Simulation summary

Task: estimate the r2SCAN meta-GGA result for LiInTaNbN4 (F222) (remark: doubtful: it includes the strain energy of another functional's geometry).
Answer: LiInTa2N4–LiInNb2N4 mixing energy (I-4m2 endmembers as reference) -7.765 meV atom⁻¹